First-principles data

Cr2 Se4 Zn1 (No. 227) by PBE+U -> static dielectric constant ε0 13.8
Li1 Sc1 Se2 (No. 166) by r²SCAN+rVV10 -> static dielectric constant ε0 19.4
grumiplucite (Bi2HgS4) by r²SCAN+rVV10 -> static dielectric constant ε0 45.0
Ag2 Br4 Sr1 (No. 139) by DFT (r2SCAN) -> static dielectric constant ε0 14.9